Relaxed structures from a DFT study of these cases:
- a 2-atom Ti cluster on α-cristobalite SiO2(101) with 2.4 OSiMe3 and 2.4 OH per nm²
- a single Ti adatom on α-cristobalite SiO2(101) with 2.4 OSiMe3 and 2.4 OH per nm²
- a 3-atom Ti cluster on α-cristobalite SiO2(101) with 2.4 OSiMe3 and 2.4 OH per nm²
- a 4-atom Ti cluster on α-cristobalite SiO2(101) with 2.4 OSiMe3 and 2.4 OH per nm²
- a 5-atom Ti cluster on α-cristobalite SiO2(101) with 2.4 OSiMe3 and 2.4 OH per nm²
- a 6-atom Ti cluster on α-cristobalite SiO2(101) with 2.4 OSiMe3 and 2.4 OH per nm²

They can include metastable forms and reference structures, such as a clean host or a free molecule. Learned potentials proposed many of the starting structures, and made any amorphous part.

A slab (C12H48O64Si36Ti4, net moment 2 μB), relaxed in r2SCAN+rVV10 with the first 40 atoms held:
164
Lattice="12.8567 0 0 -2.0524 12.6918 0 0 0 30.6" pbc="T T F"
H 7.08 2.814 2
H 3.353 5.987 2
H -0.375 9.16 2
H 8.755 12.333 2
H 1.73 0.184 2.474
H 10.859 3.357 2.474
H 7.132 6.53 2.474
H 3.405 9.703 2.474
O 5.86 1.102 3.332
O 2.133 4.275 3.332
O 11.262 7.448 3.332
O 7.535 10.621 3.332
Si 6.589 2.542 3.355
Si 2.862 5.715 3.355
Si -0.866 8.888 3.355
Si 8.264 12.061 3.355
Si 2.254 0.294 3.843
O 9.266 0.518 3.774
Si 11.383 3.467 3.843
O 5.539 3.691 3.774
Si 7.656 6.64 3.843
O 1.812 6.864 3.774
Si 3.929 9.813 3.843
O 10.942 10.037 3.774
O 0 2.816 3.898
O 9.129 5.989 3.898
O 5.402 9.162 3.898
O 1.675 12.335 3.898
Si 5.232 0.017 4.345
O 2.383 1.84 4.29
Si 1.505 3.19 4.345
O 11.512 5.013 4.29
Si 10.634 6.363 4.345
O 7.785 8.186 4.29
Si 6.907 9.536 4.345
O 4.058 11.358 4.29
O 7.806 2.577 4.414
O 4.078 5.75 4.414
O 0.351 8.923 4.414
O 9.48 12.096 4.414
Si 9.106 1.723 4.837
Si 10.78 11.238 4.832
O 10.416 2.664 4.865
Si 5.391 4.892 4.86
O 6.671 5.87 4.858
Si 1.643 8.06 4.858
O 2.951 9.015 4.867
O -0.775 12.195 4.87
O 5.232 0.61 5.85
O 1.464 3.872 5.831
O 10.661 7.058 5.786
O 6.924 10.135 5.848
O 8.913 1.083 6.303
O 1.403 7.48 6.342
O 10.563 10.643 6.315
O 5.334 4.286 6.358
O 0.305 2.007 7.174
Si 10.056 6.772 7.248
Si 4.704 0.263 7.332
Si 0.928 3.522 7.32
O 9.28 5.365 7.256
O 5.568 8.415 7.319
Si 6.336 9.84 7.318
O 1.988 11.474 7.339
O 9.005 7.96 7.612
O 5.294 11.009 7.72
Si 9.509 1.309 7.782
O 3.603 1.354 7.798
Si -1.665 10.742 7.792
O 10.991 0.607 7.92
Si 5.89 4.414 7.887
O 3.444 6.894 7.898
Si 1.93 7.476 7.872
O -0.206 10.082 7.863
O -0.227 4.434 8.004
O 9.716 2.87 8.11
Si 12.537 0.931 8.179
O 7.371 3.865 8.19
O -1.481 12.298 8.233
O 2.188 3.484 8.342
O 5.847 5.981 8.339
O 11.283 6.909 8.286
Si 4.938 7.316 8.34
O 5.922 0.374 8.387
O 2.063 9.01 8.43
O 7.526 9.926 8.416
Si 1.294 10.426 8.369
Si 8.896 4.461 8.616
O 8.536 0.501 8.788
Si 3.501 2.642 8.777
O 4.825 3.553 8.761
O 0.98 6.562 8.787
Si 8.866 9.08 8.754
O 10.158 10.053 8.811
Si 5.188 12.218 8.783
Si -0.52 5.932 9.128
Ti 11.157 3.55 9.483
H 7.579 6.265 9.591
O 12.584 1.632 9.711
O 8.331 5.681 9.757
O 5.017 7.881 9.863
O 1.321 11.052 9.873
H 0.605 1.888 10.037
H 4.637 8.745 10.047
H 1.194 12.001 9.969
O 8.722 8.412 10.213
O 3.259 2.106 10.292
O 5.036 11.624 10.278
Ti 10.271 5.7 10.581
O -0.756 6.859 10.72
H 7.391 2.032 10.75
H 5.687 1.587 10.911
H 2.35 7.935 10.87
H 2.304 6.182 10.997
H 4.228 5.055 11.156
H 7.5 12.528 11.206
H 1.246 4.17 11.291
H 9.227 11.228 11.322
C 6.662 1.529 11.396
Ti 10.986 1.675 11.404
H 5.545 3.944 11.516
C 2.056 7.105 11.517
H 0.073 9.734 11.619
H 6.327 9.801 11.56
H 10.644 10.252 11.658
Si 5.15 12.476 11.705
Si 3.3 2.853 11.791
C 4.542 4.244 11.817
Si 8.606 8.888 11.791
Ti 10.367 3.586 11.971
Si 0.257 7.274 11.978
C 9.619 10.443 11.973
C 1.621 3.557 12.116
H 6.299 8.139 12.135
C 6.817 9.095 12.232
C 6.962 12.578 12.167
H 6.622 2.091 12.333
H 0.853 2.801 12.317
H 2.669 7.161 12.422
H 8.786 6.53 12.515
C 0.025 9.058 12.475
H 10.373 7.336 12.583
H 3.089 11.475 12.597
H 9.2 0.864 12.657
H 4.593 4.659 12.829
C 9.304 7.468 12.767
H 7.342 11.785 12.806
H 2.904 0.702 12.915
C 4.122 11.554 12.946
H 4.614 1.123 13.044
H 1.666 4.201 12.998
H -0.904 9.233 13.019
H 9.637 10.825 12.997
C 3.606 1.529 13.063
H 0.847 9.33 13.146
H 4.503 10.54 13.081
H -0.276 5.184 13.236
H 6.699 9.45 13.259
C -0.127 6.234 13.493
H 9.191 7.594 13.846
H 4.116 12.046 13.921
H -1.023 6.579 14.012
H 3.423 1.933 14.062
H 0.705 6.294 14.203

A slab (C12H48O64Si36Ti4, net moment 2 μB), relaxed in PBEsol with the first 40 atoms held:
164
Lattice="12.8567 0 0 -2.0524 12.6918 0 0 0 30.6" pbc="T T F"
H 7.08 2.814 2
H 3.353 5.987 2
H -0.375 9.16 2
H 8.755 12.333 2
H 1.73 0.184 2.474
H 10.859 3.357 2.474
H 7.132 6.53 2.474
H 3.405 9.703 2.474
O 5.86 1.102 3.332
O 2.133 4.275 3.332
O 11.262 7.448 3.332
O 7.535 10.621 3.332
Si 6.589 2.542 3.355
Si 2.862 5.715 3.355
Si -0.866 8.888 3.355
Si 8.264 12.061 3.355
Si 2.254 0.294 3.843
O 9.266 0.518 3.774
Si 11.383 3.467 3.843
O 5.539 3.691 3.774
Si 7.656 6.64 3.843
O 1.812 6.864 3.774
Si 3.929 9.813 3.843
O 10.942 10.037 3.774
O 0 2.816 3.898
O 9.129 5.989 3.898
O 5.402 9.162 3.898
O 1.675 12.335 3.898
Si 5.232 0.017 4.345
O 2.383 1.84 4.29
Si 1.505 3.19 4.345
O 11.512 5.013 4.29
Si 10.634 6.363 4.345
O 7.785 8.186 4.29
Si 6.907 9.536 4.345
O 4.058 11.358 4.29
O 7.806 2.577 4.414
O 4.078 5.75 4.414
O 0.351 8.923 4.414
O 9.48 12.096 4.414
Si 9.108 1.723 4.844
O 10.418 2.673 4.884
Si 5.378 4.89 4.863
O 6.688 5.845 4.882
Si 1.651 8.068 4.852
O 2.963 9.018 4.883
Si 10.78 11.234 4.865
O -0.768 12.191 4.881
O 5.274 0.631 5.85
O 10.681 6.983 5.847
O 1.542 3.798 5.856
O 6.927 10.146 5.862
O 8.881 1.127 6.327
O 1.423 7.49 6.346
O 5.178 4.308 6.365
O 10.571 10.641 6.361
Si 4.814 0.211 7.347
O 0.46 1.9 7.314
O 9.554 5.083 7.256
Si 10.221 6.561 7.344
O 5.839 8.244 7.293
O 2.076 11.435 7.278
Si 1.104 3.385 7.363
Si 6.492 9.726 7.371
O 11.085 0.57 7.715
O 3.606 6.925 7.735
Si 9.591 1.183 7.777
O 7.34 3.758 7.822
Si 2.115 7.547 7.81
O -0.129 10.07 7.812
O 3.716 1.268 7.896
Si 5.832 4.348 7.852
O -0.006 4.43 7.92
O 9.115 7.609 7.891
Si -1.631 10.678 7.85
O 5.38 10.746 7.982
Si 12.551 0.893 8.339
Si 8.85 4.08 8.324
Si 5.078 7.253 8.332
Si 1.361 10.436 8.347
O 6.079 0.257 8.358
O 9.695 2.694 8.363
O 2.367 3.464 8.375
O 5.905 5.861 8.449
O 11.482 6.609 8.361
O 2.217 9.055 8.408
O 7.746 9.779 8.396
O -1.526 12.196 8.421
O 8.703 0.279 8.773
O 1.233 6.644 8.817
Si 3.595 2.54 8.899
O 4.948 3.437 8.857
Si -0.109 5.736 8.877
Si 8.989 8.867 8.915
O 10.331 9.779 8.857
Si 5.294 12.091 8.895
O 8.922 4.666 9.839
O 5.028 7.869 9.841
O 12.493 1.475 9.855
H 4.657 8.762 9.942
O 1.381 11.047 9.855
H 11.939 2.251 10.043
H 1 11.933 9.986
H 8.333 5.402 10.08
O 3.326 1.993 10.393
O -0.288 5.287 10.421
O 8.756 8.328 10.411
O 5.138 11.746 10.47
H 7.558 2.232 10.585
H -0.119 8.373 10.747
H 7.902 12.607 10.89
H 11.015 7.998 11.011
H 6.622 6.149 11.12
H 5.935 1.783 11.165
H 6.577 10.033 11.318
C 7.006 1.769 11.419
C -0.839 7.926 11.454
H 0.84 3.393 11.597
H 3.81 4.816 11.654
Si 7.625 0.049 11.761
Si -0.295 6.194 11.827
C 9.503 0.136 11.87
H 2.104 6.762 11.883
Si 8.018 8.079 11.89
Si 3.132 2.441 11.992
H 8.073 5.553 12.024
C 7.313 6.35 11.957
H 9.816 1.2 12.082
H 5.201 3.797 12.095
C 6.669 9.331 12.16
H 7.177 2.399 12.309
C 4.134 3.982 12.296
H 5.692 8.845 12.299
H 0.756 1.774 12.393
C 1.319 2.748 12.351
H -0.82 8.547 12.364
H 10.419 5.053 12.492
C 1.395 6.311 12.598
H 7.945 12.095 12.561
H 3.198 0.086 12.752
C 11.427 5.175 12.941
H 1.809 5.352 12.933
H 6.709 6.274 12.878
H 4.775 0.885 13.031
H 11.979 4.171 12.978
C 3.686 1.026 13.057
H 6.9 9.913 13.065
H 3.777 11.752 13.177
H 1.263 3.291 13.323
H 4.04 4.31 13.344
H 10.063 7.536 13.256
C 9.257 8.282 13.267
H 9.708 9.292 13.256
C 4.831 12.035 13.317
H 1.338 6.981 13.473
H 5.374 11.143 13.658
H 11.353 5.62 13.955
H 6.927 0.098 14.122
Ti 10.489 0.893 14.066
H 3.39 1.211 14.103
H 8.713 8.18 14.222
Ti 10.443 12.342 14.245
Ti 10.729 3.338 14.322
Ti -0.246 1.957 14.409

A slab (C12H48O64Si36Ti4, net moment 2 μB), relaxed in rev-vdW-DF2 with the first 40 atoms held:
164
Lattice="12.8567 0 0 -2.0524 12.6918 0 0 0 30.6" pbc="T T F"
H 7.08 2.814 2
H 3.353 5.987 2
H -0.375 9.16 2
H 8.755 12.333 2
H 1.73 0.184 2.474
H 10.859 3.357 2.474
H 7.132 6.53 2.474
H 3.405 9.703 2.474
O 5.86 1.102 3.332
O 2.133 4.275 3.332
O 11.262 7.448 3.332
O 7.535 10.621 3.332
Si 6.589 2.542 3.355
Si 2.862 5.715 3.355
Si -0.866 8.888 3.355
Si 8.264 12.061 3.355
Si 2.254 0.294 3.843
O 9.266 0.518 3.774
Si 11.383 3.467 3.843
O 5.539 3.691 3.774
Si 7.656 6.64 3.843
O 1.812 6.864 3.774
Si 3.929 9.813 3.843
O 10.942 10.037 3.774
O 0 2.816 3.898
O 9.129 5.989 3.898
O 5.402 9.162 3.898
O 1.675 12.335 3.898
Si 5.232 0.017 4.345
O 2.383 1.84 4.29
Si 1.505 3.19 4.345
O 11.512 5.013 4.29
Si 10.634 6.363 4.345
O 7.785 8.186 4.29
Si 6.907 9.536 4.345
O 4.058 11.358 4.29
O 7.806 2.577 4.414
O 4.078 5.75 4.414
O 0.351 8.923 4.414
O 9.48 12.096 4.414
Si 9.106 1.72 4.85
O 10.419 2.673 4.893
Si 5.378 4.888 4.868
O 6.689 5.846 4.892
Si 1.648 8.065 4.857
O 2.965 9.015 4.893
Si 10.779 11.23 4.875
O -0.767 12.191 4.892
O 5.274 0.638 5.847
O 10.684 7.004 5.841
O 1.535 3.804 5.859
O 6.923 10.152 5.865
O 8.872 1.111 6.329
O 1.401 7.474 6.346
O 5.179 4.286 6.366
O 10.571 10.626 6.371
O 9.52 5.106 7.228
Si 4.767 0.232 7.334
O 0.412 1.915 7.312
Si 10.188 6.589 7.329
O 5.784 8.264 7.29
O 2.024 11.451 7.271
Si 1.064 3.403 7.364
Si 6.445 9.748 7.369
O 11.062 0.527 7.741
O 3.582 6.879 7.728
Si 9.577 1.173 7.786
O 3.657 1.307 7.833
O 7.339 3.732 7.848
Si 2.099 7.532 7.809
O 9.068 7.644 7.848
Si 5.833 4.337 7.857
O -0.054 4.457 7.903
O -0.147 10.038 7.864
Si -1.646 10.668 7.873
O 5.327 10.79 7.94
Si 12.534 0.887 8.346
O 9.72 2.7 8.339
Si 8.861 4.082 8.312
Si 5.053 7.239 8.324
O 6.011 0.289 8.375
O 2.315 3.484 8.402
O 5.921 5.867 8.423
O 11.432 6.638 8.372
O 2.237 9.054 8.382
O 7.68 9.795 8.426
Si 1.358 10.428 8.356
O -1.519 12.2 8.419
O 8.647 0.311 8.784
O 1.196 6.661 8.828
Si 3.559 2.548 8.881
O 4.918 3.445 8.855
Si -0.154 5.756 8.878
Si 8.934 8.875 8.913
O 10.276 9.797 8.876
Si 5.235 12.115 8.888
O 8.972 4.684 9.825
O 4.981 7.843 9.841
O 12.477 1.48 9.864
O 1.416 11.033 9.872
H 11.946 2.275 10.041
H 8.452 5.477 10.04
H 4.508 8.683 9.968
H 1.037 11.914 10.037
O 3.321 1.952 10.367
O -0.337 5.308 10.425
O 8.702 8.271 10.391
O 5.08 11.753 10.461
H 7.712 2.265 10.633
H -0.141 8.426 10.726
H 7.896 12.411 10.888
H 6.032 1.832 11.018
H 10.992 8.049 10.96
H 6.579 6.072 11.079
H 6.361 9.854 11.177
C 7.066 1.796 11.39
H 3.732 4.906 11.358
C -0.873 7.981 11.421
H 0.833 3.429 11.548
Si 7.615 0.045 11.748
C 9.504 0.033 11.845
H 5.172 3.97 11.815
Si -0.34 6.242 11.822
H 2.076 6.768 11.849
Si 3.152 2.54 11.932
C 7.228 6.302 11.938
Si 7.935 8.036 11.865
H 9.885 1.073 12.01
C 4.112 4.141 12.053
H 7.985 5.511 12.053
C 6.586 9.301 12.097
H 0.799 1.819 12.334
H 7.14 2.41 12.302
C 1.332 2.796 12.295
H -0.873 8.604 12.328
H 5.653 8.831 12.444
H 10.361 5.139 12.501
C 1.358 6.378 12.588
H 7.885 12.018 12.589
H 6.586 6.249 12.834
H 3.403 0.255 12.872
C 11.368 5.242 12.942
H 6.907 10.023 12.861
H 11.877 4.235 12.974
H 1.754 5.439 12.99
H 4.894 1.207 13.11
C 3.8 1.254 13.112
H 4.058 4.558 13.071
H 3.736 11.771 13.132
H 9.618 9.26 13.235
H 1.253 3.319 13.272
H 9.951 7.508 13.284
C 9.154 8.26 13.262
C 4.783 12.056 13.306
H 1.311 7.105 13.415
H 5.312 11.169 13.678
H 11.304 5.675 13.956
H 6.851 0.126 14.102
Ti 10.531 0.838 14.144
H 3.474 1.488 14.139
H 8.598 8.188 14.212
Ti 10.507 12.292 14.346
Ti 10.696 3.276 14.447
Ti -0.226 1.934 14.523

A slab (C12H48O64Si36Ti4, net moment 2 μB), relaxed in PBEsol with the first 40 atoms held:
164
Lattice="12.8567 0 0 -2.0524 12.6918 0 0 0 30.6" pbc="T T F"
H 7.08 2.814 2
H 3.353 5.987 2
H -0.375 9.16 2
H 8.755 12.333 2
H 1.73 0.184 2.474
H 10.859 3.357 2.474
H 7.132 6.53 2.474
H 3.405 9.703 2.474
O 5.86 1.102 3.332
O 2.133 4.275 3.332
O 11.262 7.448 3.332
O 7.535 10.621 3.332
Si 6.589 2.542 3.355
Si 2.862 5.715 3.355
Si -0.866 8.888 3.355
Si 8.264 12.061 3.355
Si 2.254 0.294 3.843
O 9.266 0.518 3.774
Si 11.383 3.467 3.843
O 5.539 3.691 3.774
Si 7.656 6.64 3.843
O 1.812 6.864 3.774
Si 3.929 9.813 3.843
O 10.942 10.037 3.774
O 0 2.816 3.898
O 9.129 5.989 3.898
O 5.402 9.162 3.898
O 1.675 12.335 3.898
Si 5.232 0.017 4.345
O 2.383 1.84 4.29
Si 1.505 3.19 4.345
O 11.512 5.013 4.29
Si 10.634 6.363 4.345
O 7.785 8.186 4.29
Si 6.907 9.536 4.345
O 4.058 11.358 4.29
O 7.806 2.577 4.414
O 4.078 5.75 4.414
O 0.351 8.923 4.414
O 9.48 12.096 4.414
Si 9.111 1.727 4.84
O 10.424 2.668 4.881
Si 5.393 4.886 4.888
O 6.675 5.871 4.875
Si 1.644 8.06 4.866
O 2.958 9.016 4.885
Si 10.781 11.235 4.851
O -0.769 12.195 4.886
O 1.546 3.879 5.818
O 10.644 7.047 5.804
O 5.247 0.601 5.864
O 6.862 10.131 5.874
O 8.913 1.109 6.32
O 10.561 10.648 6.347
O 5.356 4.295 6.412
O 1.37 7.488 6.356
O 0.31 1.997 7.118
Si 0.941 3.505 7.266
O 9.264 5.358 7.305
Si 10.075 6.754 7.291
Si 4.722 0.275 7.359
O 5.601 8.42 7.441
Si 6.356 9.858 7.396
O 2.011 11.481 7.397
O 9.056 7.955 7.713
Si 9.554 1.335 7.785
O 3.612 1.384 7.794
O -0.247 4.495 7.754
O 3.45 6.874 7.828
Si -1.649 10.751 7.828
O 11.011 0.578 7.904
Si 1.938 7.476 7.877
O -0.186 10.078 7.874
O 5.321 11.007 7.922
Si 5.899 4.408 7.967
Si 12.549 0.946 8.17
O 9.812 2.878 8.181
O 7.388 3.853 8.289
O 11.346 6.862 8.303
O -1.451 12.317 8.263
O 5.928 0.409 8.435
O 2.143 3.499 8.364
O 5.847 5.977 8.437
Si 4.907 7.299 8.401
O 7.599 9.965 8.435
Si 1.308 10.418 8.416
O 2.097 9.001 8.468
Si 8.949 4.448 8.694
O 8.564 0.58 8.813
Si 3.459 2.646 8.809
O 1.006 6.567 8.836
Si 8.905 9.092 8.849
O 4.796 3.555 8.851
Si -0.441 5.737 8.939
O 10.209 10.066 8.896
Si 5.215 12.303 8.895
H 7.739 6.404 9.599
O -0.227 1.71 9.679
Ti 11.181 3.571 9.664
O 8.377 5.705 9.844
H 0.695 1.98 9.894
O 4.812 7.832 9.943
O 1.316 11.018 9.937
H 1.255 11.985 10.013
H 4.239 8.605 10.078
O 3.069 2.029 10.273
O 8.688 8.432 10.308
O 5.102 11.957 10.484
Ti 10.268 5.731 10.628
H 7.566 2.518 10.696
H 9.724 1.219 10.94
H 5.94 2.009 11.193
H 1.488 5.855 11.426
C 7.001 1.992 11.486
H 6.419 10.273 11.458
H 7.991 12.155 11.484
O 11.376 6.983 11.552
Si 7.659 0.266 11.732
C 9.541 0.413 11.727
H 1.63 7.607 11.656
Ti 11.445 1.932 11.784
H 5.966 8.595 11.796
H 9.704 10.885 11.801
Si 2.899 2.082 11.929
H 0.488 2.854 11.893
Si 8.394 8.78 11.918
H 0.694 0.981 12.034
C 6.656 9.403 12.087
Ti 10.512 3.777 12.155
H 3.173 4.535 12.178
C 1.354 6.666 12.159
H 4.708 0.428 12.277
H 1.065 12.325 12.319
C 1.061 1.981 12.351
H 7.11 2.576 12.416
H 4.726 3.684 12.367
H 10.685 9.524 12.383
H 7.696 6.48 12.5
C 9.696 10 12.459
C 3.669 0.538 12.621
C 3.651 3.638 12.602
H 9.823 0.779 12.747
Si -0.411 6.75 12.764
H 9.414 6.709 12.943
C 8.426 7.199 12.907
H -0.593 4.196 13.034
H 2.051 6.512 12.999
H 6.456 9.656 13.14
H 4.038 11.758 13.26
C 5.031 12.224 13.348
H 0.95 2.05 13.446
H 9.543 10.34 13.496
H -0.25 9.096 13.603
H 3.684 0.568 13.723
H 3.539 3.68 13.698
C -0.828 5.125 13.65
H 5.729 11.458 13.712
H 8.124 7.422 13.945
H 10.978 5.125 14.011
C -0.519 8.121 14.042
H 7.022 0.327 14.11
H -0.196 4.958 14.542
H 11.328 8.211 14.472
H 0.185 7.925 14.869

A slab (C12H48O64Si36Ti4, net moment 2 μB), relaxed in rev-vdW-DF2 with the first 40 atoms held:
164
Lattice="12.8567 0 0 -2.0524 12.6918 0 0 0 30.6" pbc="T T F"
H 7.08 2.814 2
H 3.353 5.987 2
H -0.375 9.16 2
H 8.755 12.333 2
H 1.73 0.184 2.474
H 10.859 3.357 2.474
H 7.132 6.53 2.474
H 3.405 9.703 2.474
O 5.86 1.102 3.332
O 2.133 4.275 3.332
O 11.262 7.448 3.332
O 7.535 10.621 3.332
Si 6.589 2.542 3.355
Si 2.862 5.715 3.355
Si -0.866 8.888 3.355
Si 8.264 12.061 3.355
Si 2.254 0.294 3.843
O 9.266 0.518 3.774
Si 11.383 3.467 3.843
O 5.539 3.691 3.774
Si 7.656 6.64 3.843
O 1.812 6.864 3.774
Si 3.929 9.813 3.843
O 10.942 10.037 3.774
O 0 2.816 3.898
O 9.129 5.989 3.898
O 5.402 9.162 3.898
O 1.675 12.335 3.898
Si 5.232 0.017 4.345
O 2.383 1.84 4.29
Si 1.505 3.19 4.345
O 11.512 5.013 4.29
Si 10.634 6.363 4.345
O 7.785 8.186 4.29
Si 6.907 9.536 4.345
O 4.058 11.358 4.29
O 7.806 2.577 4.414
O 4.078 5.75 4.414
O 0.351 8.923 4.414
O 9.48 12.096 4.414
Si 9.106 1.723 4.86
O 10.426 2.662 4.891
Si 5.385 4.885 4.887
O 6.681 5.863 4.888
Si 1.645 8.06 4.868
O 2.961 9.017 4.894
Si 10.782 11.237 4.853
O -0.763 12.194 4.894
O 1.563 3.891 5.806
O 10.617 6.977 5.848
O 5.214 0.642 5.853
O 6.954 10.119 5.872
O 8.893 1.131 6.365
O 5.279 4.283 6.4
O 1.363 7.491 6.356
O 10.561 10.655 6.35
O 0.297 2.007 7.089
Si 0.93 3.517 7.244
Si 10.027 6.676 7.332
Si 4.732 0.321 7.368
O 9.298 5.247 7.447
O 5.6 8.458 7.433
Si 6.411 9.866 7.382
O 2.072 11.501 7.418
O -0.224 4.559 7.683
Si 9.598 1.314 7.813
O 3.474 6.88 7.804
O 9.018 7.901 7.75
O -0.147 10.108 7.834
Si -1.62 10.774 7.82
O 5.415 11.1 7.759
O 11.033 0.518 7.851
O 3.604 1.385 7.874
Si 5.85 4.408 7.94
Si 1.961 7.485 7.867
Si 12.553 0.97 8.181
O 7.33 3.82 8.201
O 9.894 2.834 8.279
O 2.124 3.54 8.347
O -1.429 12.338 8.284
O 6 0.487 8.376
O 5.877 5.989 8.396
O 11.265 6.805 8.411
Si 4.929 7.31 8.385
Si 1.339 10.433 8.414
O 2.134 9.016 8.459
O 7.606 9.933 8.495
Si 3.416 2.685 8.848
Si 8.844 4.338 8.836
O 1.02 6.587 8.822
Si 5.229 12.293 8.834
O 8.591 0.611 8.928
O 4.755 3.602 8.871
Si -0.384 5.681 8.931
Si 8.941 9.07 8.872
O 10.253 10.034 8.866
O 12.557 1.772 9.648
H 7.636 6.354 9.701
O 8.436 5.809 9.852
O 4.859 7.8 9.944
O 1.317 11.017 9.949
H 0.582 1.863 10.062
Ti 11.003 3.482 10.06
H 4.308 8.575 10.147
H 0.984 11.924 10.06
O 3.001 2.152 10.343
O 4.994 11.691 10.32
O 8.85 8.467 10.389
Ti 10.579 6.199 10.495
H 6.548 2.091 10.784
Ti 8.962 2.28 10.846
H 5.016 1.268 11.048
H 0.677 4.149 11.131
H 1.795 8.097 11.109
H 9.035 11.513 11.128
H 6.219 9.939 11.243
H 3.746 5.062 11.344
Ti 9.104 4.436 11.447
C 6.015 1.408 11.481
H 1.784 6.372 11.522
O 11.604 7.198 11.689
H 10.486 10.678 11.72
H 9.331 0.088 11.79
Si 4.775 12.451 11.798
Si 2.723 2.853 11.86
C 1.653 7.382 11.934
Si 8.519 9.19 11.888
C 9.414 10.834 11.909
C 0.958 3.477 11.964
H 4.957 3.963 12.03
H 6.216 8.334 12.002
C 6.669 9.336 12.041
H 0.208 2.672 12.061
C 3.907 4.279 12.102
H -0.1 10.069 12.203
H 2.719 11.202 12.319
H 5.915 1.957 12.43
C 8.519 0.118 12.548
Si -0.037 7.635 12.714
H 2.447 7.558 12.679
C 3.683 11.349 12.831
H 2.204 0.65 12.871
H 0.865 4.083 12.879
H 9.307 11.343 12.88
H 8.543 1.114 13.038
H 6.417 9.782 13.015
H 4.137 10.36 12.983
C 2.88 1.484 13.127
H 3.75 4.74 13.09
H 8.715 7.038 13.115
C -0.154 9.469 13.126
H 3.893 1.078 13.227
C 9.035 8.079 13.298
H 6.774 12.082 13.313
H 10.111 8.061 13.484
H -1.075 9.737 13.663
H 0.7 9.762 13.76
H 3.485 11.79 13.821
H 2.566 1.86 14.113
H -0.253 5.56 14.092
H 8.519 8.426 14.209
C -0.182 6.638 14.305
H -1.086 6.916 14.868
H 0.686 6.803 14.963
